According to r2SCAN+rVV10, cubic cadmium sulfide (110)/monoclinic Ga₄GeO₈(001) has an interface separation energy of 0.442 J/m², a minimum distance across the interface d_min of 2.37 angstrom and an interfacial dipole energy of -0.149 eV.
At the r2SCAN+rVV10 level, R-3m Bi4Se3(0001) on Fm-3m Au(111) shows an interface separation energy of 1.02 J/m², a minimum distance across the interface d_min of 2.81 angstrom and a ΔΦ (film relative to the substrate) of -0.589 eV.
According to r2SCAN+rVV10, MAX-phase Zr₂InN(0001)/tetragonal Cu₂HgGeS₄(001) (remark: this method failed a lab check: work of separation) has an interface separation energy of 3.59 J/m².
At the r2SCAN+rVV10 level, cubic silver chloride (100)/cubic K₂Pt(111) shows an interface separation energy of 0.580 J/m², a minimum distance across the interface d_min of 2.51 angstrom and an interfacial dipole energy of 1.28 eV.